crystal & space group & theory & result \\
\hline
Gd₂LiO₆Ru & No. 14 & r2SCAN meta-GGA & n(Gd 5d) per atom summed over filled states 1.2; occupied Gd 5d band center relative to the valence band maximum -3.30 eV; n(Gd 4f) per atom summed over filled states 7.1; occupied Gd 4f band center relative to the valence band maximum -2.93 eV; n(Ru 4d) per atom summed over filled states 5.6; occupied Ru 4d band center relative to the valence band maximum -4.23 eV \\
Al₂Au₂BaMg & No. 164 & r2SCAN meta-GGA & n(Ba 5p) per atom summed over filled states 6.0; normalized first moment of the occupied Ba 5p projected density of states about EF -13.89 eV; n(Au 5d) per atom summed over filled states 9.7; normalized first moment of the occupied Au 5d projected density of states about EF -5.31 eV; n(Al 3p) per atom summed over filled states 2.8; normalized first moment of the occupied Al 3p projected density of states about EF -2.81 eV \\
AuCaMg & No. 189 & r2SCAN meta-GGA & n(Au 5d) per atom summed over filled states 9.8; normalized first moment of the occupied Au 5d projected density of states about EF -4.99 eV \\
GaIr₃Zn₂ & No. 65 & r2SCAN meta-GGA & n(Ga 4p) per atom summed over filled states 2.4; normalized first moment of the occupied Ga 4p projected density of states about EF -4.62 eV \\
BaNiO₈P₂ & No. 12 & r2SCAN+U & n(Ba 5p) per atom summed over filled states 6.0; occupied Ba 5p band center relative to the valence band maximum -10.22 eV; n(Ni 3d) per atom summed over filled states 7.9; occupied Ni 3d band center relative to the valence band maximum -4.15 eV; n(P 3p) per atom summed over filled states 1.0; occupied P 3p band center relative to the valence band maximum -5.00 eV \\
NiRh₃Ti₄ & No. 123 & r2SCAN meta-GGA & n(Ti 3d) per atom summed over filled states 2.8; normalized first moment of the occupied Ti 3d projected density of states about EF -2.59 eV; n(Ni 3d) per atom summed over filled states 8.8; normalized first moment of the occupied Ni 3d projected density of states about EF -2.54 eV; n(Rh 4d) per atom summed over filled states 8.3; normalized first moment of the occupied Rh 4d projected density of states about EF -3.55 eV \\
AuN₃Sc₄ & No. 194 & r2SCAN meta-GGA & n(Au 5d) per atom summed over filled states 9.6; normalized first moment of the occupied Au 5d projected density of states about EF -4.80 eV; n(Sc 3d) per atom summed over filled states 1.5; normalized first moment of the occupied Sc 3d projected density of states about EF -3.42 eV; n(N 2p) per atom summed over filled states 4.3; normalized first moment of the occupied N 2p projected density of states about EF -3.96 eV \\
CrS₄Tm₂ & No. 29 & r2SCAN meta-GGA & n(Tm 5d) per atom summed over filled states 1.8; n(Cr 3d) per atom summed over filled states 4.7; occupied Cr 3d band center relative to the valence band maximum -2.13 eV; n(S 3p) per atom summed over filled states 4.8; occupied S 3p band center relative to the valence band maximum -3.93 eV \\